Computed values

Within CCSD(T)//ωB97X-D3(BJ), the gas-phase dissociative electron attachment e⁻ + MoO2Cl(NMe2) → MoO2(NMe2) + Cl⁻ (remark: not checked against measurements; some of this molecule's thresholds have a large triples correction) is found to have a thermochemical threshold energy at 0 K of 0.81 eV.

dissociative electron capture by gaseous Cr(CO)₅(OH₂) to form the Cr(CO)₅⁻ anion and neutral H₂O was studied in ωB97M-V//ωB97X-D3(BJ) (remark: not checked against measurements), where its thermochemical threshold energy at 0 K equals -1.17 eV.

Within ωB97M-V//ωB97X-D3(BJ), the gas-phase dissociative ionization e⁻ + ScH(tBu)2 → Sc(tBu)2⁺ (rearranged) + H + 2 e⁻ (remark: not checked against measurements) is found to have a thermochemical threshold energy at 0 K of 8.11 eV.

the gas-phase dissociative ionization e⁻ + SbCl3(NMe3) → SbCl3 + NMe3⁺ + 2 e⁻ was studied in r²SCAN-D4//ωB97X-D3(BJ) (remark: not checked against measurements), where its thermochemical threshold energy at 0 K equals 8.09 eV.

the production of GeH₃⁻ plus HfCl₃ by dissociative attachment of a free electron to vapor-phase Hf(GeH₃)Cl₃ was studied in CCSD(T)//ωB97X-D3(BJ) (remark: not checked against measurements), where its thermochemical threshold energy at 0 K equals 1.05 eV.

Within PBE0-D3(BJ)//ωB97X-D3(BJ), the gas-phase dissociative ionization e⁻ + Y(NH2)(NMe2)2 → Y(NH2)(NMe2) + NMe2⁺ (rearranged) + 2 e⁻ (remark: not checked against measurements) is found to have a thermochemical threshold energy at 0 K of 9.31 eV.

the gas-phase ion-pair formation e⁻ + Zr(SiH3)(NMe2)3 → Zr(NMe2)3⁺ + SiH3⁻ + e⁻ was studied in ωB97M-V//ωB97X-D3(BJ) (remark: not checked against measurements), where its thermochemical threshold energy at 0 K equals 6.64 eV.

Within B2GP-PLYP-D3(BJ)//ωB97X-D3(BJ), the gas-phase dissociative electron attachment e⁻ + Y(NMe2)2(OH) → Y(NMe2)(OH) + NMe2⁻ (remark: not checked against measurements) is found to have a thermochemical threshold energy at 0 K of 3.06 eV.

the gas-phase dissociative electron attachment e⁻ + NbCl4(OtBu) → NbCl4 + OtBu⁻ was studied in B2GP-PLYP-D3(BJ)//ωB97X-D3(BJ) (remark: not checked against measurements), where its thermochemical threshold energy at 0 K equals 1.90 eV.

the gas-phase ion-pair formation e⁻ + MnCp(CO)2(NCMe) → MnCp(CO)2⁻ + MeCN⁺ + e⁻ (NCMe: acetonitrile) was studied in r²SCAN-D4//ωB97X-D3(BJ) (remark: not checked against measurements; the double hybrid and the other functionals disagree), where its thermochemical threshold energy at 0 K equals 11.47 eV.

the gas-phase dissociative electron attachment e⁻ + VH(vinyl)3 → V(vinyl)3⁻ (rearranged) + H was studied in ωB97M-V//ωB97X-D3(BJ) (remark: not checked against measurements; unsure, as CCSD(T) disagrees), where its thermochemical threshold energy at 0 K equals 0.64 eV.

the gas-phase dissociative ionization e⁻ + AlMe2(hmds) → AlMe2⁺ + hmds + 2 e⁻ (hmds: bis(trimethylsilyl)amido) was studied in r²SCAN-D4//ωB97X-D3(BJ) (remark: not checked against measurements), where its thermochemical threshold energy at 0 K equals 10.85 eV.

the gas-phase dissociative ionization e⁻ + BMe2(hfac) → BMe(hfac) + CH3⁺ + 2 e⁻ (hfac: hexafluoroacetylacetonato) was studied in B2GP-PLYP-D3(BJ)//ωB97X-D3(BJ) (remark: not checked against measurements), where its thermochemical threshold energy at 0 K equals 11.46 eV.

the gas-phase dissociative ionization e⁻ + AsH(OiPr)2 → As(OiPr)2⁺ + H + 2 e⁻ was studied in B2GP-PLYP-D3(BJ)//ωB97X-D3(BJ) (remark: not checked against measurements), where its thermochemical threshold energy at 0 K equals 9.32 eV.

the gas-phase dissociative ionization e⁻ + GaMe(SMe) → GaMe + SMe⁺ (rearranged) + 2 e⁻ was studied in ωB97M-V//ωB97X-D3(BJ) (remark: not checked against measurements), where its thermochemical threshold energy at 0 K equals 9.60 eV.

Within B2GP-PLYP-D3(BJ)//ωB97X-D3(BJ), the gas-phase dissociative ionization e⁻ + NbCl4(NHtBu) → NbCl3(NHtBu)⁺ + Cl + 2 e⁻ (remark: not checked against measurements) is found to have a thermochemical threshold energy at 0 K of 9.91 eV.

Within r²SCAN-D4//ωB97X-D3(BJ), the gas-phase dissociative electron attachment e⁻ + Y(vinyl)3 → Y(vinyl)2 + C2H3⁻ (remark: not checked against measurements) is found to have a thermochemical threshold energy at 0 K of 2.83 eV.

the gas-phase dissociative electron attachment e⁻ + SiF3(StBu) → SiF3⁻ + StBu was studied in CCSD(T)//ωB97X-D3(BJ) (remark: not checked against measurements), where its thermochemical threshold energy at 0 K equals 1.71 eV.

the gas-phase dissociative ionization e⁻ + VH(OEt)3 → VH(OEt)2⁺ + OEt + 2 e⁻ was studied in ωB97M-V//ωB97X-D3(BJ) (remark: not checked against measurements; a structure keeps a stray imaginary mode), where its thermochemical threshold energy at 0 K equals 10.62 eV.

Within ωB97M-V//ωB97X-D3(BJ), the gas-phase ion-pair formation e⁻ + Ge(OH)(iPr-amd) → Ge(iPr-amd)⁺ + OH⁻ + e⁻ (iPr-amd: N,N'-diisopropylacetamidinato) (remark: not checked against measurements) is found to have a thermochemical threshold energy at 0 K of 7.91 eV.

the gas-phase dissociative ionization e⁻ + Fe(CO)3(py) → Fe(CO)2(py) + CO⁺ + 2 e⁻ (py: pyridine) was studied in r²SCAN-D4//ωB97X-D3(BJ) (remark: not checked against measurements), where its thermochemical threshold energy at 0 K equals 15.58 eV.

Within ωB97M-V//ωB97X-D3(BJ), the gas-phase ion-pair formation e⁻ + Zr(NH2)2(NMe2) → Zr(NH2)2⁻ + NMe2⁺ (rearranged) + e⁻ (remark: not checked against measurements) is found to have a thermochemical threshold energy at 0 K of 9.22 eV.

Within ωB97M-V//ωB97X-D3(BJ), the gas-phase ion-pair formation e⁻ + NbCl4(OiPr) → NbCl3(OiPr)⁺ + Cl⁻ + e⁻ (remark: not checked against measurements) is found to have a thermochemical threshold energy at 0 K of 6.45 eV.

Within ωB97M-V//ωB97X-D3(BJ), the gas-phase dissociative ionization e⁻ + Hf(NH2)(NMe2)3 → Hf(NH2)(NMe2)2 + NMe2⁺ (rearranged) + 2 e⁻ (remark: not checked against measurements) is found to have a thermochemical threshold energy at 0 K of 9.86 eV.

the gas-phase dissociative ionization e⁻ + Hnacnac → CH3NHC(CH2)CHC(CH3)NCH3 + H⁺ + 2 e⁻ (parent molecule: N,N'-dimethyl-2,4-pentanediimine (enamine)) was studied in CCSD(T)//ωB97X-D3(BJ), where its thermochemical threshold energy at 0 K equals 17.34 eV.

Within ωB97M-V//ωB97X-D3(BJ), the gas-phase dissociative ionization e⁻ + SbCl2(NHtBu) → SbCl(NHtBu) + Cl⁺ + 2 e⁻ (remark: not checked against measurements) is found to have a thermochemical threshold energy at 0 K of 16.48 eV.

the gas-phase dissociative electron attachment e⁻ + Ge(NH2)(dmamp) → Ge(NH2) + dmamp⁻ (dmamp: 1-dimethylamino-2-methyl-2-propoxo) was studied in ωB97M-V//ωB97X-D3(BJ) (remark: not checked against measurements), where its thermochemical threshold energy at 0 K equals 2.19 eV.

the gas-phase dissociative electron attachment e⁻ + Cu(nacnac)(SMe2) → Cu(SMe2) + nacnac⁻ (nacnac: N,N'-dimethyl-2,4-pentanediiminato) was studied in ωB97M-V//ωB97X-D3(BJ) (remark: not checked against measurements), where its thermochemical threshold energy at 0 K equals 2.25 eV.

the gas-phase dissociative ionization e⁻ + MgCp(vinyl) → Mg(vinyl)⁺ + Cp + 2 e⁻ was studied in CCSD(T)//ωB97X-D3(BJ) (remark: not checked against measurements), where its thermochemical threshold energy at 0 K equals 10.42 eV.

dissociative electron capture by gaseous Mn(NH₂)(CO)₃ to form the Mn(NH₂)(CO)₂⁻ anion and neutral CO was studied in PBE0-D3(BJ)//ωB97X-D3(BJ) (remark: not checked against measurements; the double hybrid and the other functionals disagree; a ground state's spin is unsure), where its thermochemical threshold energy at 0 K equals -0.23 eV.

dissociative electron ionisation of isolated GeCl₃(NCO) (products: GeCl₃, NCO⁺, 2 e⁻) was studied in CCSD(T)//ωB97X-D3(BJ) (remark: not checked against measurements), where its thermochemical threshold energy at 0 K equals 15.70 eV.

Within r²SCAN-D4//ωB97X-D3(BJ), the gas-phase dissociative electron attachment e⁻ + PMe2(OiPr) → PMe(OiPr)⁻ + CH3 (remark: not checked against measurements) is found to have a thermochemical threshold energy at 0 K of 2.36 eV.